Calculated properties

formula	symmetry	case	functional	remark	result
pristine am-InGaZnO<sub>4</sub> surface	-	surface Zn atom (bonded to 3 O, and to C of the adsorbate; 1.7 Å below the adsorbate-free surface's top heavy atom) beside reacted AlMe3 (split into C2H6Al (on O and Zn) and CH3 (on In)), adsorbate coverage of 0.86 per nm²	r²SCAN on r²SCAN+rVV10 geometries	one small patch, and a learned potential made the glass; other products may be lower	ground-state Bader charge of Zn 1.25 e; Q<sub>Bader</sub> of Zn (final state, incl. core-hole charge) 1.82 e
wurtzite ZnO	P63mc	S on O's site, charge 0, atom: Zn with 3 O at 1.96 to 1.97 Å and 1 S at 2.24 Å, 2.2 Å from the defect	DFT (r2SCAN)	-	ground-state Bader charge of Zn 1.19 e; change in Zn Bader charge relative to the perfect crystal -0.08 e